r2SCAN+rVV10, against HSE06's band edges predicts that interstitial H in Ag2HgGeTe2Se2 [C2] has a formation energy of H_i⁺ at the VBM of 0.91 eV. DFT (r2SCAN) gives NaTc3P2 [C2/m] a surface energy of the most stable facet and termination of 0.16 J/m^2 and an electron work function for the energetically most favorable surface orientation and termination of 2.33 eV. DFT (r2SCAN) gives ScMgIr2 [P4/mmm] (remark: +0.13 eV and +0.55 eV on other faces) an adsorption energy of H<sub>2</sub>O relative to that of NH<sub>3</sub> at the r²SCAN level of 0.096 eV. r2SCANh predicts that MgZn7Ti8N16 [P1] has a total magnetic moment per atom of 0.00 μ_B/atom. DFT (r2SCAN) predicts that CaFeLaO<sub>6</sub>Sn [#7] has a bulk modulus B<sub>0</sub> of 171 GPa. r2SCAN+rVV10 predicts that AlBaGaS<sub>4</sub> [#125] has an atomic volume of 25.4 Å³ per atom. hybrid DFT (HSE06) gives ZnIn2SiN4 [I-42m] a calculated E<sub>gap</sub> of 2.12 eV. r2SCAN+rVV10 predicts that diselenium pentoxide (Se<sub>2</sub>O<sub>5</sub>) [#14] has a total magnetic moment per atom of 0.00 μ_B/atom. DFT (r2SCAN) predicts that AcSrTl<sub>2</sub> [#225] has a total magnetic moment per atom of 0.00 μ_B/atom. DFT (r2SCAN) gives Cu<sub>2</sub>In<sub>2</sub>MgS<sub>5</sub> [#8] a r2SCAN-calculated ε<sub>inf</sub> of 7.35. the study of adsorption in the RPA (on RPBE's orbitals and structures) gives a (130)-oriented surface of IrTaZn [#63] a ΔE<sub>RPA</sub>(top − best non-top site) for CO of 0.00 eV. r2SCAN+rVV10 predicts that a (01-12)-oriented surface of S<sub>2</sub>Sb<sub>3</sub> [#166] has a surface energy per unit area of 0.11 J/m^2. hybrid DFT (HSE06) predicts that Sr2Nb2O7 [Cmc21] has a calculated minimum direct band gap of 4.41 eV and a calculated E<sub>gap</sub> with SO coupling of 4.20 eV. Experiment gives it a band gap of 3.9 eV (layered perovskite). r2SCAN+U gives O<sub>20</sub>VZr<sub>9</sub> [#1] (remark: the magnetic order is undecided) a largest local moment of 0.80 μ_B, a spontaneous magnetization of 0.03 T and a ferromagnetic stabilization energy relative to the lowest competing magnetic order of 0.0 meV per magnetic atom. RPBE predicts that the (11-20) surface of Mn2Fe3Al4 [P-3m1] (slab: large) has a DFT-RPBE adsorption energy E<sub>ads</sub> of H of -0.63 eV. DFT (r2SCAN) predicts that a (10-10)-oriented surface of Al<sub>3</sub>BC [#194] has a valence band maximum below the vacuum level of 3.88 eV. the study of adsorption in HSE06+D4 (starting from r2SCAN's structures) gives the (10-11) surface of La2Al17 [R-3m] a HSE06-D4 E<sub>ad</sub> of Cl of -1.84 eV. DFT (PBEsol) predicts that O<sub>24</sub>Pb<sub>7</sub>ZnZr<sub>8</sub> [#1] has a formation enthalpy of -2.51 eV per atom. DFT (r2SCAN) predicts that the (100) surface of NaYI4 [P2/c] has a valence band maximum below the vacuum level of 6.94 eV. DFT (r2SCAN) gives a (11-21)-oriented surface of Au<sub>3</sub>BaMg<sub>2</sub> [#191] an electron work function of 3.07 eV. HISS predicts that BaCdS<sub>2</sub> [#62] has a calculated E<sub>g</sub> (HISS) of 3.26 eV and a calculated excess of the smallest direct bandgap over the fundamental bandgap at the HISS level of 0.00 eV. RPBE gives Rh3NdSb2 [C2/m] (remark: +0.08 eV on another face) a RPBE adsorption energy difference E<sub>ads</sub>(N) − E<sub>ads</sub>(O) of 0.753 eV. DFT (r2SCAN) gives Mo<sub>12</sub>NbO<sub>48</sub>Sc<sub>7</sub> [#1] an atomic volume of 18.2 Å³ per atom. r2SCAN+rVV10 predicts that a (010)-oriented surface of Br<sub>48</sub>InSb<sub>15</sub> [#8] has a surface energy per unit area of 0.21 J/m^2. hybrid DFT (HSE06) predicts that InS [R-3m] has a calculated E<sub>gap</sub> of 1.60 eV. When InS (orthorhombic, Pnnm) is measured, the band gap is 1.9 eV. the study of a defect (r2SCAN, against HSE06's band edges) gives platinum at the tin position (Pt<sub>Sn</sub>) in Ca<sub>7</sub>N<sub>6</sub>Sn [#72] a defect formation energy at mid-gap under the most favorable growth conditions of 2.39 eV. DFT (r2SCAN) gives the (11-21) surface of ErAgPb [P-62m] a surface energy per unit area of 0.97 J/m^2. DFT (r2SCAN) gives C<sub>3</sub>Ti<sub>5</sub>V [#12] a bulk modulus B<sub>0</sub> of 203 GPa. DFT (r2SCAN) predicts that a (331)-oriented surface of GaMn<sub>2</sub>V [#225] has a surface energy per unit area of 1.91 J/m^2. DD-RSH-CAM with spin-orbit coupling gives Ca<sub>2</sub>CdSb<sub>2</sub> [#62] a calculated E<sub>gap</sub> of 0.80 eV. DFT (r2SCAN) predicts that MgN<sub>6</sub>Zr<sub>5</sub> [#12] has a total magnetic moment per atom of 0.00 μ_B/atom. DFT (r2SCAN) predicts that a (112)-oriented surface of gamma''-NbNi<sub>3</sub> [#139] (spin-unpolarized) has an electron work function of 4.80 eV.